Simulation summary

SCAN+rVV10 predicts that a neutral hydrogen self-interstitial (Hᵢ) in rhombohedral CsHSe (R3m, #160) (36 atoms per supercell, pure elements as reference) (remark: doubtful: it includes the strain energy of another functional's geometry) has an energy of formation of 1.21 eV. MS1 predicts that orthorhombic TiV₃(110) surface (Cmcm, #63) (9.9 Å slab) (remark: doubtful: it includes the strain energy of another functional's geometry) has a specific surface energy of 2.38 J m⁻². N12 predicts that triclinic Pt₄Cu₅Ge(100) surface (P-1, #2) (8.5 Å slab) has an average DOS within approximately ±0.2 eV of the Fermi level of 0.370 states/eV per atom. PBEsol predicts that a neutral hydrogen interstitial (Hᵢ) in tetragonal VMnNi₁₄ (P4/mmm, #123) (32 atoms per supercell) has an average DOS within approximately ±0.4 eV of the Fermi level of 1.388 states/eV per atom, a spin polarization near EF of -20.95 %, a total spin magnetic moment of the cell of 13.61 μB and a max. atomic spin moment ms of 2.812 μB. HSE03 gives triclinic Ta₈Nb₅(100) surface (P-1, #2) (15.7 Å slab) a workfunction of 4.12 eV. HSE03 gives Se substituting for Te (next to 3 Ca and 3 La) in CaLa3Te4 (P63/mmc) (12.5% Se) an average DOS within approximately ±0.4 eV of the Fermi level of 0.466 states/eV per atom. r2SCAN+SOC predicts that neutral scandium on the gallium site (ScGa) in rhombohedral Sc₄AgZnGa₂ (R-3m, #166) (32 atoms per supercell) has an average DOS within approximately ±0.4 eV of the Fermi level of 0.846 states/eV per atom. HSE06 predicts that an ultrathin sheet of rhombohedral Ge₂AlTaO₆ (R3, #146) (1 monolayer) has an ionization potential of 6.55 eV. PBEsol gives molybdenum incorporated on the ruthenium sublattice (MoRu) (next to 4 Al and 4 Ti) in tetragonal Ti₂Ru₃IrAl₂ (P4/mmm, #123) (1/12 substitution) an average DOS within approximately ±0.4 eV of the Fermi level of 0.479 states/eV per atom. PBEsol+DMFT predicts that Pb substituting for Sn in stannite Cu2MnSnSe4 (I-42m) (1 in 4) has a largest long-lived d-shell local moment in the paramagnetic state of 4.449 μB and a maximum instantaneous local moment of a d shell of 4.497 μB. r2SCAN gives tin incorporated on the magnesium sublattice (SnMg) in tetragonal Ca₄MgAg₅ (P4/mmm, #123) (1/4 substitution) a cell length a of 3.626 Å, a lattice parameter c of 18.06 Å, a mean distance between the dopant and its 8 nearest neighbours of 3.030 Å and a ΔV_atom/V_atom of 0.433 %. PBEsol predicts that As substituting for Si in YSi2 (P6/mmm) (12.5% As) has an average DOS within approximately ±0.4 eV of the Fermi level of 0.504 states/eV per atom. PET-MAD-S 1.6 (machine-learned potential) predicts that a neutral gallium monovacancy (VGa) (next to 8 Ga and 4 Mg) in tetragonal MgZnGa₆ (P4/mmm, #123) (32 atoms per supercell, pure elements as reference) has an energy of formation of -0.03 eV. rMS-RPBEl gives a neutral carbon interstitial (Cᵢ) in monoclinic LaScNi₂Sn₂ (C2/m, #12) (24 atoms per supercell, pure elements as reference) (remark: doubtful: it includes the strain energy of another functional's geometry) an energy of formation of 1.67 eV. HSE06 gives hafnium incorporated on the tantalum sublattice (HfTa) (site 1 of 2) in trigonal Ta₂WMoC₄ (P3m1, #156) (1/8 substitution) an average DOS within approximately ±0.4 eV of the Fermi level of 0.371 states/eV per atom. r2SCAN predicts that NbV7Pd (Imm2) has a computed band gap Eg of 0.00 eV.